Simulation summary

DFT-PBEsol predicts that MgTi5 (space group P-6m2, hexagonal) has an average DOS within approximately ±0.2 eV of the Fermi level of 1.024 states/eV per atom.
hybrid DFT (HSE06) gives LaScNi2Sn2 (space group P-3m1, trigonal) (+2.25% shear strain between [11-20] and [0001]) an average DOS within approximately ±0.2 eV of the Fermi level of 0.317 states/eV per atom, an E_strain of 1.556 meV/atom and a shearing stress (τ) of 1.078 GPa.
hybrid DFT (HSE06) gives NbVFe (space group Imma, orthorhombic) (-2.4% biaxial strain in the (010) plane) an average DOS within approximately ±0.2 eV of the Fermi level of 0.446 states/eV per atom, an E_strain of 24.11 meV/atom and a direction-averaged in-plane stress σip (positive for tension) of -12.24 GPa.
OFR2 predicts that HfRuCoSi (space group F-43m, cubic) has an average DOS within approximately ±0.2 eV of the Fermi level of 0.328 states/eV per atom, an avg. Fermi velocity vF of 3.760 10⁵ m/s, a DOS spin polarization near EF of 99.86 % and a largest local spin magnetic moment μ_spin of 0.911 μ_B.
DFT-PBEsol gives ordered In0.5Ga1.5NAs (space group R3m, rhombohedral) an average DOS within approximately ±0.2 eV of the Fermi level of 0.255 states/eV per atom.
DFT (LDA) predicts that Sc3Pt2Al (space group Immm, orthorhombic) (-3% biaxial strain in the (001) plane) has an average DOS within approximately ±0.2 eV of the Fermi level of 0.629 states/eV per atom, an E_strain of 20.33 meV/atom and a direction-averaged in-plane stress σip (positive for tension) of -6.265 GPa.
optB88-vdW predicts that IrAl5 (space group Pmmm, orthorhombic) (+2.4% biaxial strain in the (010) plane, other dimensions held) has an average DOS within approximately ±0.2 eV of the Fermi level of 0.368 states/eV per atom.
hybrid DFT (HSE06) predicts that Co2AgAl (space group P3m1, trigonal) (-1% uniaxial strain along [1-100]) has an average DOS within approximately ±0.2 eV of the Fermi level of 0.189 states/eV per atom, a DOS spin polarization near EF of -8.82 %, a largest local spin magnetic moment μ_spin of 2.336 μ_B, an E_strain of 0.557 meV/atom and a σ (uniaxial, tension positive) of -1.308 GPa.
r²SCAN+rVV10 gives NiPt3 (space group Pm-3m, cubic) (on the lattice of TaPt3) an average DOS within approximately ±0.2 eV of the Fermi level of 1.384 states/eV per atom, an avg. Fermi velocity vF of 3.018 10⁵ m/s and a largest local spin magnetic moment μ_spin of 1.104 μ_B.
MS0 predicts that Fe3Cu3Sb2As (space group P-6, hexagonal) (remark: not the ground state) has an average DOS within approximately ±0.2 eV of the Fermi level of 0.366 states/eV per atom, a DOS spin polarization near EF of 14.37 % and a largest local spin magnetic moment μ_spin of 2.810 μ_B.
hybrid DFT (HSE06) predicts that Ga2SbS4 (space group I4/m, tetragonal) (+2.4% biaxial strain in the (001) plane) (remark: doubtful: a missing or small moment may come from starting with too little spin, or none) has an average DOS within approximately ±0.2 eV of the Fermi level of 0.694 states/eV per atom.
hybrid DFT (HSE06) gives Ti2W3 (space group R-3m, rhombohedral) (+1% biaxial strain in the (0001) plane) an average DOS within approximately ±0.2 eV of the Fermi level of 0.836 states/eV per atom, an E_strain of 2.586 meV/atom and a direction-averaged in-plane stress σip (positive for tension) of 3.176 GPa.
DFT (r2SCAN) gives ordered Mg1.5Zn0.5Cu (space group Cmmm, orthorhombic) an average DOS within approximately ±0.2 eV of the Fermi level of 0.270 states/eV per atom, a polarization-averaged intraband plasma energy of 8.000 eV and a ρ0λ averaged over transport directions of 9.630 10⁻¹⁶ Ω m².
r²SCAN+rVV10 gives ZrPt2S2Te4 (space group P3m1, trigonal) an average DOS within approximately ±0.2 eV of the Fermi level of 0.384 states/eV per atom.
r²SCAN+rVV10 gives MoPt (space group Pmma, orthorhombic) an average DOS within approximately ±0.2 eV of the Fermi level of 0.660 states/eV per atom and an avg. Fermi velocity vF of 3.991 10⁵ m/s.
HSEsol predicts that Mg2Pd3In (space group R-3m, rhombohedral) has an average DOS within approximately ±0.2 eV of the Fermi level of 0.298 states/eV per atom.
DFT (r2SCAN) gives LaPdCuZn (space group R3m, rhombohedral) (-3.6% biaxial strain in the (11-20) plane) an average DOS within approximately ±0.2 eV of the Fermi level of 0.529 states/eV per atom, an avg. Fermi velocity vF of 5.230 10⁵ m/s and a direction-averaged in-plane stress σip (positive for tension) of -5.103 GPa.
LAK gives TiCoSb (space group P4/nmm) an average DOS within approximately ±0.2 eV of the Fermi level of 0.461 states/eV per atom.
WC gives Ti3WPd2 (space group Cmmm, orthorhombic) (at 1.5 GPa) an average DOS within approximately ±0.2 eV of the Fermi level of 0.955 states/eV per atom.
DFT-PBEsol predicts that LaRu (space group Pm-3m) has an average DOS within approximately ±0.2 eV of the Fermi level of 0.760 states/eV per atom, an isotropic shear modulus μ (Hill approximation) of 21.22 GPa, a polycrystalline Young's modulus (Hill) of 59.65 GPa, an elastic stiffness c11 of 153.8 GPa, an elastic stiffness c12 of 81.38 GPa and an elastic stiffness c44 of 14.60 GPa.
BEEF-vdW gives Cu3S (space group Cmcm) (remark: doubtful: it relaxed to a cell whose proportions differ from the given one's by over 8%) an average DOS within approximately ±0.2 eV of the Fermi level of 0.411 states/eV per atom.
DFT (LDA) gives TiNbFe (space group Imma, orthorhombic) an average DOS within approximately ±0.2 eV of the Fermi level of 0.957 states/eV per atom.
DFT (r2SCAN) gives Y2SbO2 (space group I4/mmm, tetragonal) an average DOS within approximately ±0.2 eV of the Fermi level of 0.128 states/eV per atom, an isotropic shear modulus μ (Hill approximation) of 37.42 GPa, a polycrystalline Young's modulus (Hill) of 97.08 GPa, an elastic stiffness c11 of 154.8 GPa, an elastic stiffness c12 of 68.71 GPa and an elastic stiffness c13 of 37.94 GPa.
hybrid DFT (HSE06) predicts that TiNbCN (space group Pmma, orthorhombic) has an average DOS within approximately ±0.2 eV of the Fermi level of 0.188 states/eV per atom.